Calculated properties

## V$_{6}$CoGa (space group Pm-3), (100) facet, outermost layer V, subsurface V$_{2}$Co
r2SCAN results
E$_{vac}$ − E$_{F}$: 4.00 eV

## Cu$_{2}$CdSnSe$_{2}$S$_{2}$ (space group C2), Sb substituting for Sn (SbSn), in the growth that favours it most
r2SCAN with HSE06 band edges results
defect formation energy of the +1 charge state for E$_{F}$ at the valence band edge: 0.27 eV
defect formation energy of the 0 charge state for E$_{F}$ at the valence band edge: 0.91 eV
defect formation energy of the -1 charge state for E$_{F}$ at the valence band edge: 1.93 eV

## Ca0.5Sr0.5SiO3 (space group P-1), random alloy
r2SCAN results
heat of formation: -3.25 eV/atom

## Ca$_{3}$SeS$_{2}$ (space group P-3m1), S vacancy (VS), in the growth that favours it most
r2SCAN with HSE06 band edges results
remark: further charges may be stable
defect formation energy at mid-gap: -0.46 eV

## Zn$_{3}$TeS$_{2}$ (space group Cc), Li substituting for Zn (LiZn), site 4a at 0.04 0.24 0.5, in the growth that favours it most
r2SCAN with HSE06 band edges results
remark: further charges may be stable
defect formation energy at mid-gap: -0.10 eV

## Gd$_{x}$Er$_{1-x}$VO$_{4}$ (x = 0.75) (space group I4$_{1}$/amd), randomly substituted solid solution
r2SCAN results
average sphere-integrated spin moment magnitude per Gd atom without Er 4f moments: 6.87 μ_B

## CsCd$_{4}$As$_{3}$ (space group P4/mmm), (101) facet, outermost layer half a plane of Cs, subsurface Cd, from the bulk band edges
r2SCAN+rVV10 results
ionization potential (IP): 3.56 eV

## Ge7Si9 (space group P1), (120) surface, ending in Ge4Si4 over Ge3Si5
r2SCAN results
E$_{vac}$ − E$_{F}$: 4.82 eV

## CuCrHfS4 (space group Imma), (001) surface, ending in Hf2S4 over Cu, from the bulk band edges
r2SCAN results
electron affinity: 4.91 eV

## Au$_{3}$Sn$_{2}$Sb$_{2}$ (space group C2/m), (001) facet, outermost layer Sb, subsurface Au
r2SCAN+rVV10 results
direction-averaged surface stress (tensile positive): 1.7 N/m

## YAl (space group Cmcm), (001) facet, outermost layer YAl, subsurface YAl
r2SCAN results
outward displacement of the outermost Y atoms relative to the slab centre: -0.12 Å
outward displacement of the outermost Al atoms relative to the slab centre: -0.06 Å

## CuAu-ordered GaAlN$_{2}$, Mg substituting for Al (MgAl)
r2SCAN with HSE06 band edges results
remark: further charges may be stable
(0/−1) acceptor level above the valence band: 0.80 eV
(0/−1) acceptor level below the conduction band: 3.37 eV

## GaAlTe$_{3}$ (space group Cc), Fe substituting for Ga (FeGa)
r2SCAN+rVV10 with HSE06 band edges results
(0/−1) acceptor level above the valence band: 0.58 eV
(0/−1) acceptor level below the conduction band: 0.83 eV

## monoclinic HfO$_{2}$ (space group P2$_{1}$/c), F–La complex (F$_\text{i}$–La$_\text{Hf}$)
HSE06 results
remark: the host may rearrange around La_Hf–F_i(+1); a lower state of La_Hf–F_i(+1) may be missing; F_i(+1) can rearrange into a lower defect; F_i can rearrange into a lower defect
E$_{b}$ for (La$_\text{Hf}$-F$_\text{i}$)$^{+1}$ formed from La$_\text{Hf}^{0}$ + F$_\text{i}^{+1}$ (energy released on pairing): 2.32 eV

## NaLi$_{3}$(NH$_{2}$)$_{4}$ (space group I-4), (112) facet, outermost layer LiH, subsurface LiH and NH$_{2}$, from the bulk band edges
r2SCAN results
ionization potential (IP): 4.52 eV

## SrIn (space group Fdd2), (111) facet, outermost layer In, subsurface Sr and In
r2SCAN results
E$_{vac}$ − E$_{F}$: 2.99 eV